At the harmonic transition-state theory on r²SCAN+rVV10//rev-vdW-DF2 level, the fragmentation of the adsorbed aluminum amidinate Al(Me-amd)(C2H5) into Al(Me-amd)* + C2H5* on RuAl(110) terminated by a layer of aluminum and ruthenium atoms (Me-amd: N,N'-dimethylacetamidinate) (remark: the same calculation in rev-vdW-DF2 missed its lab check on barriers; the slab's lower magnetic state isn't used) shows a log10(kf/s⁻¹) at 200 °C of 11.4, a log10(kf/s⁻¹) at 300 °C of 11.7, a log10(kf/s⁻¹) at 400 °C of 12.0 and a log10 kb (s⁻¹ per site, unit coverages) at 300 °C of 8.9. According to harmonic transition-state theory on r²SCAN+rVV10//rev-vdW-DF2, the reaction OH* → H* + O* on Si-terminated Mo3Si(110) precovered with 17.7 Si per nm² (1.35 nm² cell) (remark: the same calculation in rev-vdW-DF2 missed its lab check on clean surfaces' barriers; the search may have missed a lower arrangement of the layer; the barrier may be too low, as DFT didn't follow the whole path) has a log10(kf/s⁻¹) at 200 °C of 3.8, a log10(kf/s⁻¹) at 300 °C of 5.3 and a log10(kf/s⁻¹) at 400 °C of 6.4. At the harmonic transition-state theory on RPBE//rev-vdW-DF2 level, the dissociation of adsorbed MoCl4 into adsorbed MoCl3 and Cl on Si-precovered Mo(321) (5.4 Si atoms per nm²) (surface cell area 1.11 nm²) (remark: it may split as it lands; may be too fast, as any rise to the separated fragments isn't counted) shows a log10(kf/s⁻¹) at 200 °C of 12.8, a log10(kf/s⁻¹) at 300 °C of 12.8 and a log10(kf/s⁻¹) at 400 °C of 12.8. According to harmonic transition-state theory on rev-vdW-DF2, the reaction Hf(N(CH3)2)(Cp)* → Hf(N(CH3)2)* + (Cp)* on Hf/N-terminated HfN(100) (remark: this method missed its lab check on barriers; close to its periodic image, so may depend on the cell's size) has a log10(kf/s⁻¹) at 200 °C of -6.8, a log10(kf/s⁻¹) at 300 °C of -3.3, a log10(kf/s⁻¹) at 400 °C of -0.8 and a log10 kb (s⁻¹ per site, unit coverages) at 300 °C of 7.4. At the harmonic transition-state theory on RPBE//rev-vdW-DF2 level, loss of one H atom from adsorbed AlH2(CH2CHCH2) to the surface, forming AlH(CH2CHCH2)* and H*, on Al-terminated Ni2Al3(10-11) (remark: the barrier may be too low, as DFT didn't follow the whole path) shows a log10(kf/s⁻¹) at 200 °C of 8.3, a log10(kf/s⁻¹) at 300 °C of 9.3, a log10(kf/s⁻¹) at 400 °C of 9.9, a log10 kb (s⁻¹ per site, unit coverages) at 300 °C of 5.4 and a log10 of the reactive sticking probability at 300 °C of 0.0. At the harmonic transition-state theory on optB88-vdW//rev-vdW-DF2 level, the reaction Ir(acac)(CO)2* + O* → Ir(CO)2* + CH3C(O)2CHC(CH3)O* on Ir(111) precovered with 7.4 O per nm² (1.61 nm² cell, acac: acetylacetonate) (remark: the same calculation in rev-vdW-DF2 missed its lab check on clean surfaces' barriers; the barrier may be far too high, as the path may not begin at the reactant's lowest pose; the barrier may be too low, as DFT didn't follow the whole path; DFT didn't follow the whole path; may be too fast, as any rise to the separated fragments isn't counted) shows a lg(kf/s⁻¹) at 200 °C, site-normalised, unit coverages of -16.3, a lg(kf/s⁻¹) at 300 °C, site-normalised, unit coverages of -11.3 and a lg(kf/s⁻¹) at 400 °C, site-normalised, unit coverages of -7.8. According to harmonic transition-state theory on rev-vdW-DF2, the fragmentation of adsorbed CH2CH(CH2)NC(CH3)NC(CH2)CH2 into CH3CNCH(CH2)CH2 and CH2C(CH2)N adspecies on Al-terminated NiAl(100) (remark: this method missed its lab check on barriers) has a log10(kf/s⁻¹) at 200 °C of 3.3, a log10(kf/s⁻¹) at 300 °C of 4.9, a log10(kf/s⁻¹) at 400 °C of 6.1 and a log10 kb (s⁻¹ per site, unit coverages) at 300 °C of -2.8. According to harmonic transition-state theory on r²SCAN+rVV10//rev-vdW-DF2, the reaction Ni(CH2CHCH2)(Cp)* → Ni(CH2CHCH)(Cp)* + H* on Ni/Si-terminated NiSi(111) precovered with 7.8 Ni per nm² (surface cell area 1.16 nm²) (remark: the same calculation in rev-vdW-DF2 missed its lab check on clean surfaces' barriers; an adsorbed state may be short-lived; the barrier may be far too high, as the path may not begin at the reactant's lowest pose; may be too fast, as any rise to the separated fragments isn't counted) has a log10(kf/s⁻¹) at 200 °C of 2.0, a log10(kf/s⁻¹) at 300 °C of 3.9 and a log10(kf/s⁻¹) at 400 °C of 5.3. According to harmonic transition-state theory on optB88-vdW//rev-vdW-DF2, the dissociation step *CCHCHCC → *CCHCHC + *C on the (100) facet of Rh (remark: the same calculation in rev-vdW-DF2 missed its lab check on barriers) has a log10(kf/s⁻¹) at 200 °C of 2.1, a log10(kf/s⁻¹) at 300 °C of 3.8, a log10(kf/s⁻¹) at 400 °C of 5.1 and a log10 kb (s⁻¹ per site, unit coverages) at 300 °C of -3.6. According to harmonic transition-state theory on RPBE//rev-vdW-DF2, the elementary step Si2H6(ads) + Cl(ads) → SiH3SiH2(ads) + HCl(ads) on Si-terminated NiSi2(111) at a precoverage of 8.7 Cl nm⁻² (surface cell area 1.15 nm²) (remark: the surface itself rearranges; the layer rearranges into a higher form than its reference, and a lower one may exist; the barrier may be too high, as the path starts above the reactants' lowest state; a lower path, on which other bonds change too, may exist) has a lg(kf/s⁻¹) at 200 °C, site-normalised, unit coverages of -26.7, a lg(kf/s⁻¹) at 300 °C, site-normalised, unit coverages of -20.2, a lg(kf/s⁻¹) at 400 °C, site-normalised, unit coverages of -15.6 and a log10 kb (s⁻¹ per site, unit coverages) at 300 °C of -11.9. At the harmonic transition-state theory on r²SCAN+rVV10//rev-vdW-DF2 level, the reaction SiI3* → SiI2* + I* on Mo/Si-terminated tetragonal MoSi2(110) (remark: the same calculation in rev-vdW-DF2 missed its lab check on barriers) shows a log10(kf/s⁻¹) at 200 °C of 8.5, a log10(kf/s⁻¹) at 300 °C of 9.3, a log10(kf/s⁻¹) at 400 °C of 9.8 and a log10 kb (s⁻¹ per site, unit coverages) at 300 °C of 7.3. According to harmonic transition-state theory on r²SCAN+rVV10//rev-vdW-DF2, the reaction Si2H6* → SiH3SiH2* + H* on Ru/Si-terminated CsCl-type RuSi(110) precovered with 6.2 CO per nm² (0.97 nm² cell) (remark: the same calculation in rev-vdW-DF2 missed its lab check on clean surfaces' barriers; an adsorbate has partly split; an adsorbed state may be short-lived; it may split as it lands; the saddle has no imaginary mode on a rigid slab) has a log10(kf/s⁻¹) at 200 °C of 10.6, a log10(kf/s⁻¹) at 300 °C of 11.2 and a log10(kf/s⁻¹) at 400 °C of 11.6.